Computed values

At the LAK ΔSCF on r2SCAN geometries level, an In atom (neighbours O at 2.05, 2.07, 2.10, 2.13 and 2.22 Å; nearest metal Zn at 3.10 Å) in amorphous InGaZnO4 of low density (4.75 g/cm³) (defect-free, quenched sample 4) (remark: not checked against measurements; a learned potential made the glass) shows an indium 3d core-level binding energy minus its mean value in the film without defects of -0.26 eV.

According to r2SCAN ΔSCF, an In atom (with a share of the trapped electrons; neighbours O at 2.15, 2.19, 2.27 and 2.31 Å; nearest metal In at 2.78 Å; 1.77 Å from the defect) at an O vacancy holding one H (charge -1; as H on metal; the missing O was bonded to 3 In; nearest metals In at 1.8 Å, In at 2.0 Å, In at 2.5 Å, Zn at 2.6 Å and In at 3.6 Å) in amorphous mixed oxide of indium, gallium and zinc in the atomic proportions 3:1:1 (remark: not checked against measurements; a learned potential made the glass; metals trap two of the electrons, and in HSE06 such forms are almost never as stable as charge +1; without the cell's charged background, about 0.2 eV higher per unit of positive charge) has an indium 3d core-level binding energy minus its mean value in the film without defects of -0.28 eV.

According to HSE06 ΔSCF on r2SCAN geometries, interstitial O next to interstitial O in bixbyite In2O3 (Ia-3) (charge -2, atom: In with 7 O at 2.14 to 2.27 Å, 2.1 Å from the defect) (remark: such values missed their lab check, which had only other elements) has an In 3d core-level shift relative to the same site in the perfect crystal of -0.44 eV and an In 3d core-level binding energy shift relative to the average over In sites in the perfect crystal of -0.43 eV.

According to HSE06 ΔSCF on r2SCAN geometries, an In atom (with a share of the trapped electrons; neighbours O at 2.17, 2.19 and 2.24 Å; nearest metal Zn at 3.09 Å; 2.58 Å from the defect) at interstitial H (charge -1; as a hydroxyl; nearest metals Ga at 2.4 Å, In at 2.6 Å, In at 2.7 Å, Zn at 3.3 Å and In at 3.6 Å) in amorphous In-Ga-Zn oxide (In:Ga:Zn = 3:1:2) (remark: not checked against measurements; a learned potential made the glass; it may ionize in a larger cell; metals trap two of the electrons, and in HSE06 such forms are almost never as stable as charge +1; without the cell's charged background, about 0.2 eV higher per unit of positive charge) has an indium 3d core-level binding energy minus its mean value in the film without defects of -1.31 eV.